compound, system, method, remark, "O 1s CLS (ref. O bonded to H and O in gaseous H2O2, work function of the adsorbate-free surface added) [eV]"
bare Cu(100), "O atom (bonded to H and O, and to Cu of the surface; one of 2 alike) of intact adsorbed H2O2, coverage 0.99 per nm²", RPBE ΔSCF on r2SCAN+rVV10 geometries, "not checked against measurements; at best metastable, as a reacted form is lower", -4.26